When neutral antisite W on the Nb sublattice in orthorhombic Ta2NbW5 (Pmm2) (32-atom simulation cell, with respect to the elemental phases) is calculated with PET-MAD-S 1.6 (machine-learned potential), the E_form is 0.1 eV. When neutral antisite Na on the Zr sublattice in monoclinic Na2MgZrSe4 (P2/m) (32-atom simulation cell, with respect to the elemental phases) is calculated with MS2 (remark: doubtful: it includes the strain energy of another functional's geometry), the E_form is 5.0 eV. We ran SevenNet-l3i5 (machine-learned potential) on a neutral interstitial H atom in tetragonal Ti5AuIn4 (P4/mmm) (40-atom simulation cell, with respect to the elemental phases) and found that its E_form is -0.5 eV. We ran HSE06 on a neutral Pb interstitial in Pb6SSe4Te (P1) (36-atom cell, from the pure elements) (remark: doubtful: it includes the strain energy of another functional's geometry) and found that its E_form is 2.1 eV. We ran HSE06 on a neutral Ga-on-Ag antisite in Sc2AgGa (Fm-3m) (32-atom cell, from the pure elements) (remark: doubtful: it includes the strain energy of another functional's geometry) and found that its E_form is -0.4 eV. We ran r2SCAN on a neutral Sc vacancy in Sc4RuIr3 (I4/mmm) (32-atom cell, from the pure elements) (remark: doubtful) and found that its E_form is 5.3 eV. We ran PBEsol on neutral antisite Al on the Ga sublattice (site 4 of 5) in monoclinic Ga5AlSb6 (Pm) (24-atom simulation cell, with respect to the elemental phases) and found that its E_form is 0.0 eV. When neutral antisite In on the Ga sublattice (site 1 of 2) in monoclinic InGaAlSb3 (Pm) (48-atom simulation cell, with respect to the elemental phases) is calculated with LDA (remark: doubtful: it includes the strain energy of another functional's geometry), the E_form is -0.1 eV. We ran PBEsol on neutral antisite Mo on the Ta sublattice (next to 8 Ta) in triclinic Ta7Mo (P-1) (32-atom cell, Ta-rich growth conditions) and found that its E_form is -0.1 eV. We ran r2SCAN+SOC on a neutral Pt vacancy in rhombohedral PtNi3GeSi3 (R3) (32-atom simulation cell, with respect to the elemental phases) (remark: doubtful: it includes the strain energy of another functional's geometry) and found that its E_form is 0.8 eV. We ran r2SCAN+SOC on a neutral Ta vacancy (6-fold site) in Ta4B3Sn (P63/mmc) (48-atom cell, from the pure elements) (remark: doubtful: it includes the strain energy of another functional's geometry) and found that its E_form is 7.5 eV. When a neutral In vacancy in hexagonal Ti5In (P-62m) (36-atom cell, In-rich growth conditions) is calculated with HSE06 (remark: doubtful: it includes the strain energy of another functional's geometry), the E_form is 3.5 eV. We ran PBEsol on a neutral Ag-on-Se antisite in AgAlSe2 (P-4m2) (32-atom cell, from the pure elements) and found that its E_form is 3.3 eV. We ran HSE06 on a neutral Sc vacancy in hexagonal Sc3Ir2In3 (P-62m) (24-atom simulation cell, with respect to the elemental phases) (remark: doubtful: it includes the strain energy of another functional's geometry) and found that its E_form is 4.2 eV. When neutral antisite Te on the S sublattice (site 2 of 2) in orthorhombic Zn4S3Te (Amm2) (32-atom simulation cell, with respect to the elemental phases) is calculated with PBEsol, the E_form is 0.9 eV. We ran PBEsol on a neutral Nb vacancy in NbS2F2 (P-1) (30-atom cell, from the pure elements) (remark: doubtful: it includes the strain energy of another functional's geometry) and found that its E_form is 5.4 eV.